Q: What does LAK on r²SCAN geometries give for an O atom (bonded to 2 Ga and 1 Zn; 2.91 Å from the defect) at an O vacancy holding one H (charge -1; as H on metal; the missing O was bonded to 2 In and 1 Ga; nearest metals Ga at 1.7 Å, In at 1.9 Å, Ga at 3.3 Å, Zn at 3.6 Å and In at 3.7 Å) in low-density amorphous InGaZnO₄ (4.75 g/cm³) (remark: such values missed their lab check; a learned potential made the glass; it may ionize in a larger cell; metals trap two of the electrons, and in HSE06 such forms are almost never as stable as charge +1; the sign means little, as η is near 1)?
A: The NQCC C_Q for ¹⁷O is -4.48 MHz.